Calculated properties

With r2SCAN+rVV10, we obtain for LiBaMg3Te4I in P213 a magnetic moment per atom of 0.0 μ_B/atom.
With r2SCAN+rVV10, we obtain for ZnInGa2As3Te in Cmc21 a magnetic moment per atom of 0.0 μ_B/atom.
With DFT (r2SCAN), we obtain for Pt2SbTe in P-6m2 a magnetic moment per atom of 0.0 μ_B/atom.
With r2SCAN+U+rVV10, we obtain for iron oxide (Fe6O7) in P1 (remark: the magnetic order is undecided) a magnetic moment per atom of 0.1 μ_B/atom.
Calculations on Tl3CaCdTa3O14 in R-3m with r2SCAN+rVV10 yield a magnetic moment per atom of 0.0 μ_B/atom.
Calculations on yttrium copper oxide (YCu4O8) in P-1 with DFT (r2SCAN) (remark: the magnetic order is undecided) yield a magnetic moment per atom of 0.1 μ_B/atom.
With DFT (r2SCAN), we obtain for lanthanum tantalum nitride (La3TaN4) in C2/m a magnetic moment per atom of 0.0 μ_B/atom.
With DFT (r2SCAN), we obtain for Ca3Zn4 in Immm a magnetic moment per atom of 0.0 μ_B/atom.
Calculations on CuTaS2 in P-3m1 with DFT (r2SCAN) yield a magnetic moment per atom of 0.0 μ_B/atom.
With DFT (r2SCAN), we obtain for bismuth oxide (Bi2O3) in R3 a magnetic moment per atom of 0.0 μ_B/atom.
Calculations on calcium zinc arsenide (CaZn3As3) in P63mc with DFT (r2SCAN) yield a magnetic moment per atom of 0.0 μ_B/atom.
Calculations on Li2FeAlO4 in P2/m with r2SCAN+U yield a magnetic moment per atom of 0.0 μ_B/atom.
With DFT (r2SCAN), we obtain for hafnium germanide (Hf3Ge2) in Cmmm a magnetic moment per atom of 0.0 μ_B/atom.
Calculations on strontium calcium palladium oxide (Sr8Ca7PdO16) in P-1 with DFT (r2SCAN) yield a magnetic moment per atom of 0.0 μ_B/atom.
Calculations on intermetallic Na2MnPt3 in R-3m with DFT (r2SCAN) yield a magnetic moment per atom of 0.0 μ_B/atom.
Calculations on K3Sr5Ge4Ta4O24 in R-3m with DFT (r2SCAN) yield a magnetic moment per atom of 0.0 μ_B/atom.
Calculations on Li2MgHf2N4 in R-3m with r2SCANh yield a magnetic moment per atom of 0.0 μ_B/atom.
Calculations on Ba2BiO2(AsO4) in Cmc21 with DFT (r2SCAN) yield a magnetic moment per atom of 0.0 μ_B/atom.
With DFT (r2SCAN), we obtain for intermetallic Sc15VRu8Pt8 in F-43m (remark: the magnetic order is undecided) a magnetic moment per atom of 0.0 μ_B/atom.
With DFT (r2SCAN), we obtain for iron gallium aluminum selenide (FeGaAlSe4) in P3m1 a magnetic moment per atom of 0.0 μ_B/atom.
With B3LYP, we obtain for NaCd11Zn11BO24 in P1 a magnetic moment per atom of 0.0 μ_B/atom.
With DFT (PBEsol), we obtain for Zr2Ru3Si in P63/mmc a magnetic moment per atom of 0.0 μ_B/atom.
Calculations on Li3Ca9Nd3Mg34Zn9 in R3m with DFT (r2SCAN) (remark: 4f moments left out) yield a magnetic moment per atom of 0.0 μ_B/atom.
Calculations on TiPt5Si in I4/mmm with DFT (r2SCAN) yield a magnetic moment per atom of 0.0 μ_B/atom.
Calculations on BaLa2GeSe2 in P-3m1 with r2SCAN+rVV10 yield a magnetic moment per atom of 0.0 μ_B/atom.
With DFT (r2SCAN), we obtain for platinum zinc aluminum silicide (Pt2ZnAl2Si) in P-4m2 a magnetic moment per atom of 0.0 μ_B/atom.
Calculations on NaHf4Al3C5Sb2 in P63/mmc with DFT (r2SCAN) yield a magnetic moment per atom of 0.0 μ_B/atom.
Calculations on RbBaZnIO6 in F-43m with DFT (r2SCAN) yield a magnetic moment per atom of 0.0 μ_B/atom.
With DFT (r2SCAN), we obtain for molybdenum arsenide (Mo15As11) in Cm a magnetic moment per atom of 0.0 μ_B/atom.
With r2SCAN+rVV10, we obtain for potassium tin technetium selenide (KSn30TcSe32) in P1 a magnetic moment per atom of 0.1 μ_B/atom.
With DFT (PBEsol), we obtain for intermetallic ScHfRe3Al in P63mc a magnetic moment per atom of 0.0 μ_B/atom.
Calculations on TiGe7Si8S32 in P-4 with r2SCANh yield a magnetic moment per atom of 0.0 μ_B/atom.